a learned potential, which relaxed it where DFT didn't gives K2Ba2ZnO4 in Ibam, #72 a volume, as a learned potential alone relaxes it of 18.35 Å³ per atom, a formation energy, as a learned potential alone relaxes it of -2.091 eV per atom and an energy above rivals, as a learned potential alone relaxes it of 52 meV per atom.